First-principles data

With r2SCAN meta-GGA, we obtain for monoclinic BaPtP₆ (space group No. 12) a mass density of 4.723 g/cm³, an average nearest-neighbor distance ⟨dNN⟩ of 2.371 Å, a lattice parameter b of 8.242 Å, a lattice parameter β (conventional cell) of 123.5 degrees and an average distance from the Ba site to its 6 nearest neighbors of 3.203 Å.
Calculations on InSb (indium(III) antimonide) (+0.8% biaxial strain in the (110) plane) with r2SCAN meta-GGA yield a mass density of 5.512 g/cm³, an average nearest-neighbor distance ⟨dNN⟩ of 2.846 Å, a d_min(Sb–first shell) of 2.846 Å, a longest center-to-vertex distance in the Sb coordination polyhedron of 2.854 Å and a strain perpendicular to the (110) plane of -0.548 %. Experiment gives unstrained InSb (cubic -43m, F-43m) a density of 5.77 g/cm³.
With r2SCAN meta-GGA, we obtain for orthorhombic CdAlF₅ (space group No. 71) a mass density of 4.243 g/cm³, an average nearest-neighbor distance ⟨dNN⟩ of 1.848 Å, a lattice parameter a of 3.644 Å, a lattice parameter b of 6.409 Å, a cell length c of 7.855 Å and an average distance from the Cd site to its 2 nearest neighbors of 2.158 Å.
Calculations on orthorhombic ScTi₃Si₂ (space group No. 42) with r2SCAN meta-GGA yield a mass density of 4.109 g/cm³, an average nearest-neighbor distance ⟨dNN⟩ of 2.619 Å, a lattice parameter a of 5.003 Å, a lattice parameter b of 9.037 Å, a cell length c of 8.749 Å and an average distance from the Sc site to its 15 nearest neighbors of 3.051 Å.
Calculations on trigonal TaRe₂Se₄Te₂ (space group No. 156) with r²SCAN+D3(BJ) yield a mass density of 8.801 g/cm³, an average nearest-neighbor distance ⟨dNN⟩ of 2.602 Å, a lattice parameter a of 3.494 Å, a cell length c of 20.07 Å and an average distance from the Re site to its 6 nearest neighbors of 2.524 Å.
With r2SCAN meta-GGA, we obtain for tetragonal Mg₄GaIn₅ (space group No. 123) a mass density of 5.465 g/cm³, an average nearest-neighbor distance ⟨dNN⟩ of 3.137 Å, a lattice parameter a of 3.222 Å, a cell length c of 21.69 Å and an average distance from the In site to its 12 nearest neighbors of 3.171 Å.
Calculations on hexagonal Zr₂FeN (space group No. 194) with DFT (PBEsol) yield a mass density of 7.325 g/cm³, an average nearest-neighbor distance ⟨dNN⟩ of 2.371 Å, a lattice parameter a of 3.172 Å, a cell length c of 13.12 Å and an average distance from the Zr site to its 3 nearest neighbors of 2.274 Å.
Calculations on rhombohedral Ca₂Cu₃Zn (space group No. 166) with DFT (PBEsol) yield a mass density of 5.369 g/cm³, an average nearest-neighbor distance ⟨dNN⟩ of 2.767 Å, a lattice parameter a of 5.321 Å, a cell length c of 12.72 Å and an average distance from the Cu site to its 12 nearest neighbors of 2.867 Å.
With r2SCAN meta-GGA, we obtain for rhombohedral Ni₃In₂Sn₃ (space group No. 166) a mass density of 8.310 g/cm³ and an average distance from the Ni site to its 12 nearest neighbors of 3.030 Å.
With r²SCAN+rVV10, we obtain for Ga3N2Sb (space group R32) a mass density of 4.378 g/cm³, an average nearest-neighbor distance ⟨dNN⟩ of 1.971 Å, a lattice parameter a of 5.565 Å, a cell length c of 30.46 Å and an average distance from the Sb site to its 3 nearest neighbors of 2.604 Å.
Calculations on orthorhombic PdSiS (space group No. 29) with r2SCAN meta-GGA yield a mass density of 5.605 g/cm³, an average nearest-neighbor distance ⟨dNN⟩ of 2.250 Å, a lattice parameter a of 5.804 Å, a lattice parameter b of 5.930 Å, a cell length c of 5.734 Å and an average distance from the Si site to its 4 nearest neighbors of 2.344 Å.
Calculations on PbGeAs2 (space group I-42d) with DFT (PBEsol) yield a mass density of 7.050 g/cm³, an average nearest-neighbor distance ⟨dNN⟩ of 2.572 Å, a lattice parameter a of 7.049 Å, a cell length c of 8.148 Å and an average distance from the Pb site to its 4 nearest neighbors of 2.992 Å.